Simulation summary

* baddeleyite-type HfO$_{2}$, Mo interstitial, μ$_{tot}$(q = +4) = 2 μB, μ$_{tot}$(q = +3) = 1 μB: r²SCAN (remark: the spin is unsure; an unsure charge correction; such values missed their lab check) reorganization energy in charge state +4, from the optimized geometry of charge state +3 0.78 eV, S (q = +4, from the q = +3 geometry) 18, ħΩ (charge +4, +4/+3 configuration coordinate) 35 meV, reorganization energy in charge state +3, from the optimized geometry of charge state +4 0.79 eV, S (q = +3, from the q = +4 geometry) 18, ħΩ (charge +3, +4/+3 configuration coordinate) 35 meV
* wurtzite GaN, Ag substitutional on Ga, μ$_{tot}$(q = 0) = 2 μB, μ$_{tot}$(q = -1) = 1 μB: HSE (remark: such values missed their lab check) reorganization energy in charge state 0, from the optimized geometry of charge state -1 0.39 eV, S (q = 0, from the q = -1 geometry) 8.9, ħΩ (charge 0, 0/-1 configuration coordinate) 34 meV, reorganization energy in charge state -1, from the optimized geometry of charge state 0 0.41 eV, S (q = -1, from the q = 0 geometry) 9.1, ħΩ (charge -1, 0/-1 configuration coordinate) 36 meV
* β-Si3N4 in P63/m, interstitial Fe, net spin 3 μB at charge -1 and 2 μB at charge -2, in a metastable form at charge -1: DD-r2SCAN (remark: a lower electronic state was found; such values missed their lab check) reorganization energy in charge state -1, from the optimized geometry of charge state -2 1.30 eV, S (q = -1, from the q = -2 geometry) 32, ħΩ (charge -1, -1/-2 configuration coordinate) 36 meV, reorganization energy in charge state -2, from the optimized geometry of charge state -1 1.22 eV, S (q = -2, from the q = -1 geometry) 29, ħΩ (charge -2, -1/-2 configuration coordinate) 37 meV
* alpha-quartz SiO$_{2}$, complex of an As substitutional on Si and a H interstitial, μ$_{tot}$(q = 0) = 0 μB, μ$_{tot}$(q = -1) = 1 μB: DD-r2SCAN (remark: it has rearranged away from the named sites; one charge is never the lowest (negative U); such values missed their lab check) reorganization energy in charge state 0, from the optimized geometry of charge state -1 3.06 eV
* 4H-SiC in No. 186, complex of an O substitutional on C and a Si vacancy defect, hk configuration, C(h) and Si(k) sites, total magnetic moment 1 μ_B for q = +1 and 2 μ_B for q = 0: HISS (remark: may be a broken-symmetry spin state; such values missed their lab check) reorganization energy in charge state +1, from the optimized geometry of charge state 0 0.38 eV, S (q = +1, from the q = 0 geometry) 5.5, ħΩ (charge +1, +1/0 configuration coordinate) 61 meV, reorganization energy in charge state 0, from the optimized geometry of charge state +1 0.31 eV, S (q = 0, from the q = +1 geometry) 4.7, ħΩ (charge 0, +1/0 configuration coordinate) 56 meV
* diamond cubic Si in Fd-3m, Au on Si's site next to Sb on Si's site, net spin 1 μB at charge +1 and 2 μB at charge 0: DD-r2SCAN (remark: the spin is unsure; such values missed their lab check) reorganization energy in charge state +1, from the optimized geometry of charge state 0 0.10 eV, S (q = +1, from the q = 0 geometry) 5.9, ħΩ (charge +1, +1/0 configuration coordinate) 17 meV, reorganization energy in charge state 0, from the optimized geometry of charge state +1 0.11 eV, S (q = 0, from the q = +1 geometry) 6.5, ħΩ (charge 0, +1/0 configuration coordinate) 17 meV